- Ca8Pt2Si [Cm, No. 8]: DFT (r2SCAN) nearest-neighbour Ca–Pt distance 2.91 angstrom, nearest-neighbour Ca–Si distance 3.11 angstrom
- PtAg3 [Pm-3m, No. 221]: DFT (r2SCAN) average QTAIM atomic volume of Pt 19.5 Å³, average QTAIM atomic volume of Ag 15.7 Å³
- Nd2Co2SiC [Immm, No. 71]: DFT (r2SCAN) reflectivity at 450 nm 43 %, reflectivity at 550 nm 51 %, reflectivity at 633 nm 51 %, reflectivity at 650 nm 51 %
- K2Li2SrF7 [C2/m, No. 12]: DFT (r2SCAN) formation energy relative to the convex hull 39 meV/atom, atomisation energy per atom 4.15 eV/atom, theoretical density 3.30 g/cm³
- Sc4SiAsS2 [P2/m]: DFT (r2SCAN) Sc 3d projected DOS at the Fermi level (states/eV per Sc atom) 0.38, Si 3p projected DOS at the Fermi level (states/eV per Si atom) 0.10, As 4s projected DOS at the Fermi level (states/eV per As atom) 0.002, As 4p projected DOS at the Fermi level (states/eV per As atom) 0.061, S 3p projected DOS at the Fermi level (states/eV per S atom) 0.044
- potassium hexabromoselenate(IV) [P4/mnc, No. 128]: r2SCAN+rVV10 me* (∥ ab) 0.56 m0, me* along c 0.48 m0
- strontium chromate(VI) [P21/c, No. 14]: r2SCAN shifted to the HSE06 gap energy at which direct absorption first reaches 1 per micrometre 4.31 eV, theoretical absorption onset relative to the band gap 0.03 eV, energy at which direct absorption first reaches 10 per micrometre 4.42 eV, direct contribution to the absorption coefficient at 589 nm 0.00 per μm, ideal solar conversion efficiency of a 0.5 micron thick PV cell without phonon-assisted absorption 0.0 %
- YFe2B6 [Immm]: DFT (r2SCAN) largest spin magnetic moment in an atom-centered sphere 1.52 μB